Compound	Space group	Case	Functional	Result
Cr1 Mo3 V8	#12	+1.5% biaxial strain in the (100) plane	HSE06	DOS within ~0.4 eV of EF 0.862 states/eV per atom; E_strained − E_unstrained 5.954 meV/atom; average in-plane normal stress (+ tensile, − compressive) 4.758 GPa
C4H10F4SiS2	#14	on the lattice of C4H10F4GeS2	r2SCAN+rVV10+SOC	electron effective mass 1.29 m_e